Calculated properties

ordered GaP0.5Sb0.5 (R-3m, rhombohedral) by DFT-PBEsol => phonon resistivity ρph perpendicular to c at T = 300 K 21.59 μΩ cm, c-axis resistivity due to electron-phonon scattering at 300 K 25.19 μΩ cm, e-ph coupling constant 1.257, electron mean free path (EMFP) at 300 K 4.577 nm
ZnMgSSe (R3m, rhombohedral) by PET-OMAD-S (machine-learned potential) => C44 17.37 GPa, νH 0.333, longitudinal wave velocity of the polycrystalline aggregate 4.815 km s⁻¹, transverse acoustic velocity vT in polycrystalline form 2.407 km s⁻¹, Debye temperature (elastic) 285.1 K
K4HCl3 (Pm-3m, cubic) by PET-OMAD-S (machine-learned potential) => mean atomic volume 29 Å3/atom
rutile iridium oxide, at 6 GPa by DFT-PBEsol => unit-cell edge length a 4.435 Å, lattice parameter c 3.144 Å, density 12.04 g/cm³, average nearest-neighbour interatomic distance 1.939 Å, shortest O–neighbor distance in the first coordination shell 1.939 Å, longest O bond length in the first coordination shell 1.976 Å; vs observed: IrO2 (P42/mnm) at ambient pressure: density 11.7 g/cm³; IrO2 (rutile, P42/mnm) at ambient pressure: a = 4.49, c = 3.14 Å